gallium arsenide (GaAs), silicon-on-arsenic substitution adjacent to a lithium interstitial defect, charge 0 by r2SCAN (remark: such values missed their lab check, which had only other elements; one k-point can split like atoms by about 0.3 eV) => Ga 2p core-electron binding energy shift ΔCEBE referenced to defect-free bulk (initial-state model, mean of 3 atoms at a distance of 2.3 Å from the defect centre) -0.31 eV, defect-induced change in the 2p binding energy of one gallium atom 3.6 Å from the center of the defect (initial-state model, relative to the perfect crystal) -0.38 eV, Ga 2p core-electron binding energy shift ΔCEBE referenced to defect-free bulk (initial-state model, mean of 3 atoms at a distance of 3.8 Å from the defect centre) 0.12 eV, defect-induced change in the 2p binding energy of one gallium atom 5.5 Å from the center of the defect (initial-state model, relative to the perfect crystal) 0.11 eV
gallium nitride (GaN), indium-on-gallium substitution adjacent to a fluorine interstitial defect, charge -1 by r2SCAN (remark: such values missed their lab check, which had only other elements) => Ga 2p core-electron binding energy shift ΔCEBE referenced to defect-free bulk (initial-state model, mean of 2 atoms at a distance of 2.3 Å from the defect centre) -0.59 eV, Ga 2p core-electron binding energy shift ΔCEBE referenced to defect-free bulk (initial-state model, mean of 2 atoms at a distance of 2.6 Å from the defect centre) -0.38 eV, defect-induced change in the 2p binding energy of one gallium atom 3.2 Å from the center of the defect (initial-state model, relative to the perfect crystal) -0.54 eV, defect-induced change in the 2p binding energy of one gallium atom 3.9 Å from the center of the defect (initial-state model, relative to the perfect crystal) -0.29 eV